ordered SiS0.5Se1.5 in C2 by DFT-LDA -> theoretical bandgap 2.13 eV
beta′-molybdenum trioxide in P21/c, +2% equibiaxial strain in (001) by r²SCAN (remark: without LO-TO splitting) -> top zone-centre optical mode 1029 cm-1; vs lab value: unstrained MoO3 (Pnma): highest zone-centre phonon 996 cm⁻¹ (298 K, b_u Mo-O stretch, infrared)
ordered PtTe1.5S0.5 in P-3m1 by r²SCAN+D3(BJ) -> ΔHf -0.40 eV per atom
MgZr3 in I4/mmm, +0.75% biaxial strain in the (001) plane by r²SCAN -> lowest zone-centre optic mode frequency (negative when imaginary) 107.5 cm-1
InTa3 in P4/mmm, +1.6% axial strain in the [001] direction by rMS-RPBEl -> electronic density of states near the Fermi level (within about 0.2 eV) 0.531 states/eV per atom, mean Fermi speed 3.877 10⁵ m/s, energy difference ΔE with respect to the unstrained lattice 1.842 meV atom⁻¹, uniaxial normal stress (compression negative) 2.116 GPa
Cu2SeSnTe3Zn in Cm, +2% equibiaxial strain in (001) by r²SCAN (remark: without LO-TO splitting) -> top zone-centre optical mode 197 cm-1
HfSSe in P3m1, -0.8% biaxial strain in the (0001) plane by rVV10 -> energy difference ΔE with respect to the unstrained lattice 1.433 meV atom⁻¹, average of the two in-plane principal stresses (tension taken as positive) -1.200 GPa
ordered K0.5Rb0.5TlO in Cm by r²SCAN+D3(BJ)-ATM -> lowest zone-centre optic mode frequency (negative when imaginary) 52.21 cm-1, average high-frequency dielectric constant 4.597, direction-averaged n(0) 2.144
ordered ScOI0.75Br0.25 in Cm by MACE-MPA-0+D3(BJ) (machine-learned potential) -> ΔHf -2.90 eV per atom
KLiSbTl in R3m by r²SCAN-L -> hole conductivity effective mass (directional harmonic mean) 0.471 m_e
BiBr6Na2Rb in R3 by r²SCAN+D3(BJ)-ATM -> electron band mass 1.26 m_e
Ti2TaPd in P4/mmm by GGA-PBEsol -> electronic density of states near the Fermi level (within about 0.2 eV) 0.824 states/eV per atom, mean Fermi speed 3.956 10⁵ m/s, Hill-averaged shear modulus GH 54.93 GPa, Hill Young's modulus EH 148.5 GPa, stiffness matrix element C11 211.0 GPa, stiffness matrix element C12 167.7 GPa
ordered In0.5GaAl0.5O3 in R-3, 2.5 GPa by r²SCAN (remark: doubtful) -> c-axis component of the lattice thermal conductivity tensor at room temperature 7.367 W/m-K
CuNiP in P4/nmm by r²SCAN -> electronic density of states near the Fermi level (within about 0.2 eV) 0.615 states/eV per atom, unscreened plasma energy averaged over polarisation directions 5.787 eV, Drude plasma frequency for light polarized in the basal plane 5.987 eV, intraband plasma energy for polarisation parallel to the c axis 5.364 eV, orientation-averaged ρλ product 7.720 10⁻¹⁶ Ω m², ρ0λ within the basal plane 7.164 10⁻¹⁶ Ω m²
Cd2MgO6Zn3 in P3m1 by HSE -> electron band mass 0.26 m_e
Sr2LaAgF8 in I4/mmm by GGA-PBEsol -> bulk modulus K 73 GPa